Calculated properties

## delafossite CuCoO₂, (011̄2) face
the study of adsorption in HSE06+D4 (starting from r2SCAN's structures) results
adsorption energy E_ads of CO calculated using HSE06 with the D4 dispersion correction: -1.02 eV